{"formula": "tungsten tetraboride (WB4)", "sg": "P63/mmc", "case": "temperature: 600, bands: hse06, doping: 20", "xc": "Boltzmann transport with scattering in proportion to the density of states (r2SCAN's bands fitted to HSE06's, with spin-orbit coupling)", "Seebeck coefficient at 600 K and an electron concentration of 10²⁰ cm⁻³ with a scattering rate proportional to the density of states [μV K⁻¹]": -35, "S (p = 10²⁰ cm⁻³, T = 600 K, τ⁻¹ ∝ DOS) [μV K⁻¹]": -30}
{"formula": "HgGeS", "sg": "P21/m", "case": "temperature: 600, bands: hse06, doping: 20", "xc": "Boltzmann transport with scattering in proportion to the density of states (r2SCAN's bands fitted to HSE06's, with spin-orbit coupling)", "Seebeck coefficient at 600 K and an electron concentration of 10²⁰ cm⁻³ with a scattering rate proportional to the density of states [μV K⁻¹]": -60, "S (p = 10²⁰ cm⁻³, T = 600 K, τ⁻¹ ∝ DOS) [μV K⁻¹]": 83}
{"formula": "HfTeS", "sg": "P2/m", "case": "temperature: 600, doping: 20", "xc": "scattering in proportion to the density of states in r2SCAN with spin-orbit coupling", "Seebeck coefficient at 600 K and an electron concentration of 10²⁰ cm⁻³ with a scattering rate proportional to the density of states [μV K⁻¹]": 104, "S (p = 10²⁰ cm⁻³, T = 600 K, τ⁻¹ ∝ DOS) [μV K⁻¹]": 89}
{"formula": "hexagonal GeSb2Te4", "sg": "R-3m", "case": "temperature: 600, bands: hse06, doping: 20", "xc": "Boltzmann transport with scattering in proportion to the density of states (r2SCAN's bands fitted to HSE06's, with spin-orbit coupling)", "Seebeck coefficient at 600 K and an electron concentration of 10²⁰ cm⁻³ with a scattering rate proportional to the density of states [μV K⁻¹]": -36, "S (p = 10²⁰ cm⁻³, T = 600 K, τ⁻¹ ∝ DOS) [μV K⁻¹]": 13}